Computed values

Formula; Case; Method; Remark; ¹⁷O NMR quadrupolar coupling parameter C_Q [MHz]
InGaZnO₄ (amorphous, low density, 5.53 g/cm³); "O atom (bonded to 1 In and 2 Ga; 2.70 Å from the defect) at interstitial H (charge -1; as a hydroxyl; nearest metals Ga at 2.4 Å, In at 2.6 Å, In at 2.8 Å, Ga at 2.8 Å and In at 2.8 Å)"; LAK on r2SCAN geometries; "such values missed their lab check; a learned potential made the glass; the structure isn't a minimum in HSE06; metals trap two of the electrons, and in HSE06 such forms are almost never as stable as charge +1; includes a lasting rearrangement of the glass"; 5.33